Computed values

| Compound | Symmetry | Functional | Result |
|---|---|---|---|
| Ti2CS MAX phase | - | r2SCAN meta-GGA | zz component of the S electric-field-gradient tensor in its principal axis system 2.28 ×10²¹ V/m²; S-site field-gradient asymmetry parameter 0.00; S NQCC (absolute value) 3.82 MHz; highest zero-field quadrupole resonance frequency of the S nuclei 1.91 MHz |
| Nb3Ir4Zn | P4/mmm | r2SCAN meta-GGA | zz component of the Zn electric-field-gradient tensor in its principal axis system -0.40 ×10²¹ V/m²; Zn-site field-gradient asymmetry parameter 0.00; Zn NQCC (absolute value) 1.17 MHz; highest zero-field quadrupole resonance frequency of the Zn nuclei 0.351 MHz |
| Sc4NbRh5 | P4/mmm | r2SCAN meta-GGA | zz component of the Nb electric-field-gradient tensor in its principal axis system 1.11 ×10²¹ V/m²; Nb-site field-gradient asymmetry parameter 0.00; Nb NQCC (absolute value) 8.60 MHz; highest zero-field quadrupole resonance frequency of the Nb nuclei 1.43 MHz |
| Ca3Al | Pnma | r2SCAN meta-GGA | zz component of the Al electric-field-gradient tensor in its principal axis system 1.87 ×10²¹ V/m²; Al-site field-gradient asymmetry parameter 0.66; Al NQCC (absolute value) 6.62 MHz; highest zero-field quadrupole resonance frequency of the Al nuclei 1.85 MHz |
| Sc2PdPt2Zn | Ibam | r2SCAN meta-GGA | zz component of the Sc electric-field-gradient tensor in its principal axis system -0.57 ×10²¹ V/m²; Sc-site field-gradient asymmetry parameter 0.92; Sc NQCC (absolute value) 3.03 MHz; highest zero-field quadrupole resonance frequency of the Sc nuclei 0.590 MHz; zz component of the Pd electric-field-gradient tensor in its principal axis system -3.37 ×10²¹ V/m²; Pd-site field-gradient asymmetry parameter 0.20 |
| Cs2KAg2Br7 | I4/mmm, no. 139 | r2SCAN+rVV10 | zz component of the Cs electric-field-gradient tensor in its principal axis system -0.41 ×10²¹ V/m²; Cs-site field-gradient asymmetry parameter 0.00; Cs NQCC (absolute value) 0.034 MHz; highest zero-field quadrupole resonance frequency of the Cs nuclei 0.007 MHz; zz component of the K electric-field-gradient tensor in its principal axis system -0.03 ×10²¹ V/m² |
| LiCr2(PO4)3 | Cc, no. 9 | r2SCAN+U | zz component of the Li electric-field-gradient tensor in its principal axis system -0.01 ×10²¹ V/m²; Li-site field-gradient asymmetry parameter 0.79; Li NQCC (absolute value) 0.010 MHz; highest zero-field quadrupole resonance frequency of the Li nuclei 0.006 MHz |
| CsSbS2 | P21/c | r2SCAN+rVV10 | zz component of the Cs electric-field-gradient tensor in its principal axis system 4.87 ×10²¹ V/m²; Cs-site field-gradient asymmetry parameter 0.04; Cs NQCC (absolute value) 0.404 MHz; highest zero-field quadrupole resonance frequency of the Cs nuclei 0.086 MHz; zz component of the Sb electric-field-gradient tensor in its principal axis system -28.4 ×10²¹ V/m²; Sb-site field-gradient asymmetry parameter 0.64 |
| Na4PbCl6 | Cmcm | r2SCAN meta-GGA | zz component of the Pb electric-field-gradient tensor in its principal axis system 15.0 ×10²¹ V/m²; Pb-site field-gradient asymmetry parameter 0.62 |
| Y2Co2Sn | C2/c, no. 15 | r2SCAN meta-GGA | zz component of the Y electric-field-gradient tensor in its principal axis system 4.88 ×10²¹ V/m²; Y-site field-gradient asymmetry parameter 0.93; zz component of the Co electric-field-gradient tensor in its principal axis system 2.76 ×10²¹ V/m²; Co-site field-gradient asymmetry parameter 0.73; Co NQCC (absolute value) 28.1 MHz; highest zero-field quadrupole resonance frequency of the Co nuclei 5.68 MHz |
| TiCoPtCu | Pmmm, no. 47 | r2SCAN meta-GGA | zz component of the Ti electric-field-gradient tensor in its principal axis system -1.34 ×10²¹ V/m²; Ti-site field-gradient asymmetry parameter 0.87; Ti NQCC (absolute value) 8.00 MHz; highest zero-field quadrupole resonance frequency of the Ti nuclei 1.57 MHz; zz component of the Co electric-field-gradient tensor in its principal axis system -3.24 ×10²¹ V/m²; Co-site field-gradient asymmetry parameter 0.64 |
| Y2Ir5B4 | Fmmm, no. 69 | r2SCAN meta-GGA | zz component of the Y electric-field-gradient tensor in its principal axis system 6.58 ×10²¹ V/m²; Y-site field-gradient asymmetry parameter 0.84; zz component of the B electric-field-gradient tensor in its principal axis system 0.93 ×10²¹ V/m²; B-site field-gradient asymmetry parameter 0.78; B NQCC (absolute value) 0.917 MHz; highest zero-field quadrupole resonance frequency of the B nuclei 0.502 MHz |
| CrMnB4 | Immm, no. 71 | r2SCAN meta-GGA | zz component of the Cr electric-field-gradient tensor in its principal axis system 2.94 ×10²¹ V/m²; Cr-site field-gradient asymmetry parameter 0.19; Cr NQCC (absolute value) 10.7 MHz; highest zero-field quadrupole resonance frequency of the Cr nuclei 5.37 MHz; zz component of the Mn electric-field-gradient tensor in its principal axis system 2.95 ×10²¹ V/m²; Mn-site field-gradient asymmetry parameter 0.87 |
| C23H22BrN3O3 | P1 | r2SCAN+rVV10 | zz component of the Br electric-field-gradient tensor in its principal axis system 73.2 ×10²¹ V/m²; Br-site field-gradient asymmetry parameter 0.08; Br NQCC (absolute value) 546 MHz; highest zero-field quadrupole resonance frequency of the Br nuclei 274 MHz |
| Na2VPN4 | I-4, no. 82 | r2SCAN meta-GGA | zz component of the V electric-field-gradient tensor in its principal axis system -1.07 ×10²¹ V/m²; V-site field-gradient asymmetry parameter 0.00; V NQCC (absolute value) 1.34 MHz; highest zero-field quadrupole resonance frequency of the V nuclei 0.288 MHz; zz component of the P electric-field-gradient tensor in its principal axis system 0.012 ×10²¹ V/m²; P-site field-gradient asymmetry parameter 0.00 |
| MgIn6WO12 | P-1, no. 2 | r2SCAN+U | zz component of the Mg electric-field-gradient tensor in its principal axis system -0.56 ×10²¹ V/m²; Mg-site field-gradient asymmetry parameter 0.43; Mg NQCC (absolute value) 2.67 MHz; highest zero-field quadrupole resonance frequency of the Mg nuclei 0.776 MHz; zz component of the W electric-field-gradient tensor in its principal axis system -20.0 ×10²¹ V/m²; W-site field-gradient asymmetry parameter 0.96 |